Simulation summary

Li2TlI2Cl in I-42m was studied in r²SCAN (remark: doubtful), where its directionally averaged hole effective mass (harmonic mean) equals 1.379 m_e.
Nb3CoBi in P21/m was studied in r²SCAN, where its theoretical VBM–CBM gap equals 0.00 eV.